the gas-phase dissociative ionization e⁻ + SiH3 → SiH2 + H⁺ + 2 e⁻ / CCSD(T)//ωB97X-D3(BJ) (remark: not checked against measurements) / thermochemical threshold energy at 0 K 16.53 eV
β-SiC, Nᵢ center / r2SCAN (remark: the spin is unsure; a lower state may be missing) / unpaired electrons (charge +2) 1 / unpaired electrons (charge 0) 1 / local moment on the N atom (charge +2, in its PAW sphere) 0.35 μB / local moment on the N atom (charge 0, in its PAW sphere) 0.04 μB
wurtzite AlN with Ca on 16.7% of the cation sites and Hf on 16.7% of the cation sites, (0001) film at 0% biaxial strain, one quasi-random Al32Ca8Hf8N48 cell / PBEsol (remark: not checked against measurements) / lattice constant a 3.303 Å / lattice constant c 5.135 Å
abstraction reaction ZrF₄ + CH₃ → ZrF₃ + CH₃F in the gas phase / transition-state theory with Eckart tunneling on ωB97M-V//ωB97X-D3(BJ) (remark: not checked against measurements) / log10 of the rate constant in cm³ molecule⁻¹ s⁻¹ (100 °C, high-pressure limit) -40.0 / log10 of the rate constant in cm³ molecule⁻¹ s⁻¹ (200 °C, high-pressure limit) -34.1 / log10 of the rate constant in cm³ molecule⁻¹ s⁻¹ (300 °C, high-pressure limit) -30.3 / log10 of the rate constant in cm³ molecule⁻¹ s⁻¹ (400 °C, high-pressure limit) -27.5
SiCl₄ adsorbed on bare Ge(111), with adatoms and rest atoms (2×2), coverage 0.60 × 10¹⁴ cm⁻², molecular state / r2SCAN+rVV10 (remark: this method missed its lab check; at best metastable, as a reacted form is lower in r2SCAN+rVV10) / adsorption energy (negative if bound) -0.48 eV
aqueous-phase acidic hydrolysis of the silicon–nitrogen bond by H₃O⁺ in silicon nitride modeled as the Si(OH)₃-NH₂ cluster, 2 added explicit waters, c(etchant) = 1 mol/L, associative path instead of the lowest path located / ωB97M-V/C-PCM//B3LYP-D4 (remark: this method missed its lab check; ωB97M-V's Si-N barriers are far below those from measured etch rates) / Gibbs energy barrier at 25 °C (largest rise from the reactants or any minimum reached first) 42.4 kJ/mol
added In atom in organosilicate glass (SiCOH), methyl-to-silicon ratio 2:3, defect charge +2, energetically preferred site of each cell, arithmetic mean over cells / r2SCAN (remark: this method missed its lab check; the glass is a bond-switching model) / distance from In to its nearest atom 2.28 Å
the gas-phase reaction SiH3(NiPr2) → SiH3 + NiPr2 / ωB97M(2)//PBE0-D3(BJ) (remark: not checked against measurements) / bond dissociation enthalpy at 298 K 371.8 kJ/mol